Calculated properties

1. Ti₄CaO₈ in C2/m, no. 12: r2SCAN+U mean electron mass 2.10 electron masses
2. Li6AtBr5 in C2/m: DFT (r2SCAN) mean electron mass 0.35 electron masses
3. IrSr₂Li₃O₆ in P1̄, no. 2: DFT (r2SCAN) mean electron mass 36.00 electron masses
4. SnNaCsO₃ in Cmcm, no. 63: DFT (r2SCAN) mean electron mass 0.40 electron masses
5. ErTbI₆ in C2, no. 5: r2SCAN+rVV10 mean electron mass 0.79 electron masses
6. NbAgBa₃S₆ in R3̄c, no. 167: r2SCAN+rVV10 mean electron mass 0.85 electron masses
7. K2LiCaBr5 in Cmc21: r2SCAN+rVV10 mean electron mass 0.91 electron masses
8. BiAgSe₂ in R3̄m, no. 166: r2SCAN+rVV10 mean electron mass 0.25 electron masses
9. Cu₃B₂P₃O₁₅H₃ in Cc, no. 9: DFT (r2SCAN) mean electron mass 7.70 electron masses
10. Bi₂CaSr₃O₉ in P1̄, no. 2: DFT (r2SCAN) mean electron mass 0.83 electron masses
11. Rb3Ge2Br7 in P21/c: r2SCAN+rVV10 mean electron mass 0.85 electron masses
12. Mo₄GaSe₈ in Imm2, no. 44: DFT (r2SCAN) mean electron mass 9.10 electron masses
13. HgLiSBr in Pmma, no. 51: r2SCAN+rVV10 mean electron mass 0.41 electron masses
14. Tl2CaF8 in C2/m: DFT (r2SCAN) mean electron mass 0.63 electron masses
15. CuSe₂O₅ in Pbcn, no. 60: DFT (r2SCAN) mean electron mass 14.00 electron masses
16. Yb(CO3)(OH) in P212121: DFT (r2SCAN) mean electron mass 40.00 electron masses
17. GaTl₂CsF₆ in R3̄m, no. 166: DFT (r2SCAN) mean electron mass 0.63 electron masses
18. CuSnS₂O₈ in P1̄, no. 2: DFT (r2SCAN) mean electron mass 20.00 electron masses
19. hexagonal NiSrO₃ in P6₃/mmc, no. 194: r2SCAN+U mean electron mass 1.70 electron masses
20. Fe₃V₂WP₆O₂₄ in R3, no. 146: r2SCAN+U mean electron mass 30.00 electron masses
21. Sr₃B₂Se₆ in C2/c, no. 15: r2SCAN+rVV10 mean electron mass 1.80 electron masses
22. NaCeC₂O₆ in Pmc2₁, no. 26: r2SCAN+U mean electron mass 41.00 electron masses
23. Sn₂Cr₃Mn₃O₁₆ in Cm, no. 8: r2SCAN+U mean electron mass 14.00 electron masses
24. TlBa2BiS5 in Cmc21: r2SCAN+rVV10 mean electron mass 0.24 electron masses